Simulation summary

Within r²SCAN+U, rhombohedral NiPtF6 in #148 is found to have a net magnetization of 0.25 μB per atom. In the lab, NiPtF6 (R-3) shows a saturation moment per atom of 0.136 μB (LiSbF6 type, 4.2 K, magnetization vs 1/H).

Within r²SCAN+D4, HfMoO4(TeO3) in P-1 is found to have a net magnetization of 0.00 μB per atom.